DFT results

crystal; space group; case; method; formation enthalpy [eV]
Cd₈S₃Se₅; P3m1; V(Cd)[0] (site 1 of 8), 48-atom cell, from the pure elements; r2SCAN; 4.34
KSe; P-62m; V(Se)[0] (site 1 of 2), 36-atom cell, K-rich; r2SCAN; -1.26